DFT results

[LDA] Pt₅Pd in No. 65 (remark: doubtful: it includes the strain energy of another functional's geometry): E_f = -0.01 eV atom⁻¹
[rev-vdW-DF2] Ca₂MgO₃ in No. 71: E_f = -3.05 eV atom⁻¹
[PBEsol] SrPtGe₃ in No. 107: E_f = -0.68 eV atom⁻¹
[PBEsol] Hf₃N₄ in No. 12: E_f = -1.82 eV atom⁻¹
[SCAN] double perovskite LiBa2ReO6 in Fm-3m: E_f = -2.60 eV atom⁻¹
[r2SCAN] Rh₂GeSb in No. 26: E_f = -0.55 eV atom⁻¹
[r2SCAN] Au3Pd2In in P-6m2 (remark: doubtful: it includes the strain energy of another functional's geometry): E_f = -0.14 eV atom⁻¹
[PET-OMAD-S (machine-learned potential)] ordered PbS₀.₅Se₀.₂₅Te₀.₂₅ in No. 8: E_f = -0.48 eV atom⁻¹
[optB86b-vdW] Cd₆S₂Te₃Se in No. 1 (remark: doubtful: it includes the strain energy of another functional's geometry): E_f = -0.49 eV atom⁻¹
[MACE-MPA-0 (machine-learned potential)] Sr₂ScPO₆ in No. 225: E_f = -2.99 eV atom⁻¹
[PET-MAD-S 1.6 (machine-learned potential)] YScCSe in No. 164: E_f = -1.39 eV atom⁻¹
[PBEsol] Ta₄SiCN₂ in No. 25: E_f = -0.51 eV atom⁻¹
[PBEsol] Pt₅Au in No. 189: E_f = 0.10 eV atom⁻¹
[LDA] AgInSn2 in P4/mmm: E_f = 0.02 eV atom⁻¹
[r2SCAN] HgMgZnS₂Se in No. 6: E_f = -0.90 eV atom⁻¹
[PBEsol] ordered La₂Al₂Se₀.₅S₀.₅ in No. 12: E_f = -1.11 eV atom⁻¹
[r2SCAN] ordered In₀.₂₅Al₀.₂₅Ga₀.₅P₀.₇₅As₀.₂₅ in No. 6: E_f = -0.51 eV atom⁻¹
[WC] Cu₅InSb in No. 123: E_f = 0.18 eV atom⁻¹
[r2SCAN+D4] CdBeSSe in P-4m2 (remark: doubtful: it includes the strain energy of another functional's geometry): E_f = -0.87 eV atom⁻¹
[HSE06] Hf2TiVN2 in Pm (remark: doubtful: it includes the strain energy of another functional's geometry): E_f = -1.17 eV atom⁻¹
[SevenNet-0 (machine-learned potential)] Nb2In in I4/mmm: E_f = 0.03 eV atom⁻¹
[RPA@r2SCAN] Sc₂BAlN₄ in No. 156: E_f = -1.14 eV atom⁻¹
[LDA] NbAuAl in No. 194: E_f = -0.33 eV atom⁻¹
[optB88-vdW] Ag₂HOCl in No. 99: E_f = -0.61 eV atom⁻¹
[LDA] LaPd₂In in No. 166: E_f = -0.77 eV atom⁻¹
[r2SCAN+D3(BJ)-ATM] ordered Zr₀.₇₅Ti₀.₂₅N in No. 25: E_f = -1.89 eV atom⁻¹
[optB88-vdW] NiInGe in No. 216: E_f = -0.12 eV atom⁻¹
[optB88-vdW] Rh2MgIn in P4/mmm: E_f = -0.50 eV atom⁻¹
[LDA] ordered Y₃Al₀.₅Ga₀.₅C in No. 225: E_f = -0.49 eV atom⁻¹
[HSE06] MoRu₃ in No. 194: E_f = -0.07 eV atom⁻¹
[LDA] ZrCuSn in P63/mmc (remark: doubtful: it includes the strain energy of another functional's geometry): E_f = -0.43 eV atom⁻¹
[r2SCAN+rVV10] NbWSe₄ in No. 8: E_f = -0.69 eV atom⁻¹